Calculated properties

CdZnS₂ (I4̄2d)
functional: r2SCAN, static, by perturbation theory
powder-averaged static SHG coefficient: 10.22 pm/V
maximum static SHG coefficient for parallel polarizations: 13.96 pm/V